Calculated properties

r²SCAN run on BNbNi in Cmcm, no. 63 finished: shear modulus of elasticity = 149 GPa, tensile modulus = 374 GPa
r²SCAN run on As10Cs3Ga13 in P42/mmc, no. 131 finished: shear modulus of elasticity = 41 GPa, tensile modulus = 98 GPa
HSE run on CoNd2O4 in I4/mmm, no. 139 finished: atomic volume = 13.8 Å³ per atom
r²SCAN run on Fe3GaSb in P-6m2 finished: atomic volume = 15.1 Å³ per atom
r2SCAN+rVV10 run on NaSnP in R-3m finished: formation enthalpy = -0.39 eV/atom
r2SCAN's harmonic phonons run on B4 OZn finished: zero-point correction to Eg from r2SCAN phonons, excluding lattice expansion = -217 meV, band gap renormalization at 300 K (fixed lattice, r2SCAN phonons) = -288 meV
the study of doping limits (r2SCAN, against HSE06's band edges) run on cubic BP finished: Fermi-level limit for hole doping, measured upward from the top of the valence band = -0.94 eV, n-type Fermi-level limit below EC = -1.03 eV
r2SCAN+rVV10 run on KS2Y in R-3m, no. 166, (0001) slab finished: surface energy per unit area = 0.69 J m-2